LAK with a full core hole on r²SCAN geometries gives an O atom (neighbours Ga at 1.93 Å (which has 4 O), Ga at 1.96 Å (4 O), Ga at 1.97 Å (4 O), Ga at 2.13 Å (5 O); 2.21 Å from the defect) at an O vacancy (charge +2; the missing O was bonded to 2 Ga and 1 Zn; nearest metals Ga at 1.8 Å, Zn at 2.0 Å, Ga at 2.1 Å, Ga at 3.3 Å and Ga at 3.7 Å) in low-density amorphous InGaZnO4 (5.53 g/cm³) (1 eV broadening, energy scale calibrated to ZnO's measured peak) (remark: such values missed their lab check; a learned potential made the glass) an onset energy of the oxygen K-edge NEXAFS spectrum at the 0.25 Mb level of 533.13 eV, an E_centroid (O K-edge XAS, 528–548 eV) of 538.68 eV and an O K-edge absorption peak energy (single peak) of 535.8 eV.